crystal & symmetry & functional & bulk modulus [GPa] \\
\hline
RhSbSe$_{3}$ & Pnma & r2SCAN meta-GGA & 45 \\